Simulation summary

[r2SCAN] lithium manganese nitride LiMn4N4 (space group No. 87): ΔHf = -0.51 eV atom⁻¹
[r²SCAN+rVV10] K2UNp2Te6 (space group C2/m): ΔHf = -1.29 eV atom⁻¹
[r2SCAN] LiBiMgO4 (space group Imma): ΔHf = -1.80 eV atom⁻¹
[r2SCAN] potassium lanthanum actinium oxide K2LaAcO4 (space group No. 10): ΔHf = -2.81 eV atom⁻¹
[r2SCAN] cesium magnesium palladium fluoride CsMgPdF5 (space group No. 74): ΔHf = -2.77 eV atom⁻¹
[r²SCAN+rVV10] C15H14N2O2S (space group P-1): ΔHf = -0.13 eV atom⁻¹
[r2SCAN] RaBPO5 (space group P3221): ΔHf = -2.87 eV atom⁻¹
[r2SCAN] ZrFe6Ge6 (space group P6/mmm): ΔHf = -0.21 eV atom⁻¹
[r2SCAN] Ba3MgSb2O9 (space group P-3m1): ΔHf = -2.53 eV atom⁻¹
[r2SCAN] Ca6Pd3Ag (space group P21/m): ΔHf = -0.46 eV atom⁻¹
[r²SCAN+U+rVV10] FeZrBr7 (space group Pc): ΔHf = -1.11 eV atom⁻¹
[r2SCAN] Fe5Ni2 (space group I4/mmm): ΔHf = -0.03 eV atom⁻¹
[r²SCAN+U] lutetium cobalt oxide LuCoO2 (space group No. 166): ΔHf = -2.55 eV atom⁻¹
[r²SCAN+rVV10] CsRbBi (space group R3m): ΔHf = -0.51 eV atom⁻¹
[r2SCAN] molybdenum platinum carbide Mo2PtC (space group No. 164): ΔHf = -0.14 eV atom⁻¹
[r2SCAN] PoF4 (polonium tetrafluoride) (space group No. 141): ΔHf = -2.29 eV atom⁻¹
[r2SCAN] zirconium oxide Zr2O (space group No. 149): ΔHf = -1.96 eV atom⁻¹
[r²SCAN+rVV10] C22H16Cl2CuN8O8 (space group P-1): ΔHf = -0.01 eV atom⁻¹
[r2SCAN] Y-Rh-Pt compound Y2RhPt5 (space group No. 55): ΔHf = -0.97 eV atom⁻¹
[r2SCAN] Ta3VW4 (space group P4/mmm): ΔHf = -0.07 eV atom⁻¹
[r2SCAN] LiAsSeS (space group No. 6): ΔHf = -0.68 eV atom⁻¹
[r2SCAN] Y6P3TeS2 (space group C2/m): ΔHf = -2.00 eV atom⁻¹
[r²SCAN+U] lithium manganese rhodium oxide Li2MnRh3O8 (space group No. 166): ΔHf = -1.52 eV atom⁻¹
[r2SCAN] La-Pd-Ag-Ga compound La2Pd3AgGa4 (space group No. 115): ΔHf = -0.76 eV atom⁻¹
[r2SCAN] In-Bi compound In5Bi (space group No. 12): ΔHf = 0.01 eV atom⁻¹
[r²SCAN+rVV10] Sr4Te2SeS (space group No. 10): ΔHf = -2.21 eV atom⁻¹
[r2SCAN] double perovskite barium erbium niobate: ΔHf = -3.43 eV atom⁻¹
[r2SCAN] Ca-Au-In compound Ca5Au6In (space group No. 71): ΔHf = -0.76 eV atom⁻¹
[r²SCAN+U+rVV10] cesium cobalt scandium chloride CsCo2ScCl8 (space group No. 12): ΔHf = -1.68 eV atom⁻¹
[r2SCAN] CoInAl4 (space group Pmma): ΔHf = -0.17 eV atom⁻¹
[r²SCAN+rVV10] C14H17N3S (space group No. 2): ΔHf = -0.04 eV atom⁻¹
[r2SCAN] Mg-Pd-Pt compound Mg2Pd5Pt4 (space group No. 2): ΔHf = -0.40 eV atom⁻¹